Simulation summary

[transition-state theory on HSE06-D3(BJ)//r2SCAN+rVV10] otherwise H-saturated Si(110), reaction Si2H6(g) → Si2H5* + H* (dissociative adsorption) at two bonded surface atoms (bare Si and bare Si), 1.25 nm² cell (remark: r2SCAN+rVV10 missed its lab check on barriers): common logarithm of the rate constant in s⁻¹ for the adsorbed reactant to cross the barrier at 800 °C = 10.9, common logarithm of the rate constant in s⁻¹ for the adsorbed reactant to cross the barrier at 1000 °C = 11.1
[transition-state theory on r2SCAN+rVV10] amorphous SiO2 with an OH coverage of 4.1 nm⁻², etch step (*O)SiF3 + HF(g) + H2O(g) → *OH + H2O(g) + SiF4(g) (HF breaking the last Si-O back bond, with H2O as the proton's relay; once the site has reacted with 2 HF), at a site where one Si atom starts bonded to F at 1.57, F at 1.57, F at 1.57, O at 1.59 Å, 1.45 nm² cell (remark: this method missed its lab check on barriers; one patch of a glass that a learned potential made; one site of one small amorphous model; the products lie above the transition state; the surface is metastable, as it has a lower form): lg(k/s⁻¹) at 25 °C, reactant already adsorbed = 3.3, lg(k/s⁻¹) at 250 °C, reactant already adsorbed = 7.4, lg(k/s⁻¹) at 600 °C, reactant already adsorbed = 9.6